First-principles data

r²SCAN+rVV10 with HSE06 band edges run on ThTe(110) [Pm-3m] on a K2SO4(001) [Pnma] substrate (remark: this method failed a lab check: a barrier's change between two metals on one substrate) finished: n-type Schottky barrier height = 0.847 eV, p-type Schottky barrier height = 6.74 eV
r²SCAN with HSE06 band edges run on Al on CdSe(0001) (remark: this method failed a lab check: a barrier's change between two contacts on one III–V crystal; this method failed a lab check: a barrier's change between two nitrides or other such compounds on Si or Ge) finished: n-type Schottky barrier height = -0.377 eV, p-type Schottky barrier height = 1.79 eV; vs lab value: Al on CdSe: Schottky barrier for electrons = 0.98 eV (evaporated film, capacitance measurements)
r²SCAN+rVV10 with HSE06 band edges run on Fe(110) [Im-3m] on a CuInSe2(110) [I-42d] substrate (remark: this method failed a lab check: a barrier's change between two metals on one substrate) finished: n-type Schottky barrier height = -0.292 eV, p-type Schottky barrier height = 1.03 eV
r²SCAN+rVV10 with HSE06 band edges run on CoB(210) [Pnma] on a WSe2(0001) [P63/mmc] substrate (remark: this method failed a lab check: a barrier's change between two metals on one substrate) finished: n-type Schottky barrier height = 0.646 eV, p-type Schottky barrier height = 0.770 eV
r²SCAN+rVV10 with HSE06 band edges run on I4/mmm NbPd3(001) on C2/m Gd3BiO3(100) (remark: this method failed a lab check: a barrier's change between two metals on one substrate; 4f levels left out) finished: n-type Schottky barrier height = 0.867 eV, p-type Schottky barrier height = -0.246 eV
r²SCAN+rVV10 with HSE06 band edges run on Bi(01-12) [R-3m] on a ScAlN2(110) [Pmc21] [wurtzite (10-10)] substrate (remark: this method failed a lab check: a barrier's change between two metals on one substrate) finished: n-type Schottky barrier height = 2.24 eV, p-type Schottky barrier height = 1.97 eV
r²SCAN+rVV10 with HSE06 band edges run on Ti(10-10) [P63/mmc] on an Y3TaO7(110) [C2221] substrate (remark: this method failed a lab check: a barrier's change between two metals on one substrate) finished: n-type Schottky barrier height = 1.16 eV, p-type Schottky barrier height = 3.90 eV
r²SCAN+rVV10 with HSE06 band edges run on Mg(10-10) [P63/mmc] on a GaN(10-10) [P63mc] substrate (remark: this method failed a lab check: a barrier's change between two metals on one substrate) finished: n-type Schottky barrier height = 1.47 eV, p-type Schottky barrier height = 1.73 eV; vs lab value: Mg on GaN: Schottky barrier for electrons = 0.77 eV (n-type, ion sputtered and annealed, XPS), Schottky barrier for holes = 1.92 eV (ion sputtered and annealed surface, XPS)